- rubidium gold fluoride (RbAuF₆) [R3̄, #148]: PBEsol (remark: without LO-TO splitting) highest-frequency Γ mode without LO–TO splitting 620 1/cm